DFT results

Within LAK on r²SCAN geometries, an O atom (bonded to 1 In, 1 Ga and 2 Zn at 1.85 to 2.17 Å) in InGaZnO4 in the amorphous state (no defects, quench #2) (remark: such values missed their lab check; a learned potential made the glass) is found to have an oxygen-17 quadrupolar coupling C_Q of -1.91 MHz.